DFT results

| formula | symmetry | case | theory | result |
|---|---|---|---|---|
| ZrSnHf2O8 | Cmmm | 2 + 2 superlattice | GGA-PBE | mean separation ⟨d⟩ between zirconium and its 6 closest neighbors 2.116 Å |
| Hf2Zr2CN3 | Cm | 4 + 4 superlattice | r²SCAN | mean separation ⟨d⟩ between zirconium and its 6 closest neighbors 2.308 Å; mean separation ⟨d⟩ between hafnium and its 6 closest neighbors 2.275 Å |
| RbLaHfZrO6 | Cm | 1 + 1 superlattice | GGA-PBE | mean separation ⟨d⟩ between zirconium and its 6 closest neighbors 2.106 Å; mean separation ⟨d⟩ between hafnium and its 6 closest neighbors 2.092 Å |
| ZrSeTe | C2/m | - | PBE+D3(BJ) | mean separation ⟨d⟩ between zirconium and its 6 closest neighbors 2.787 Å |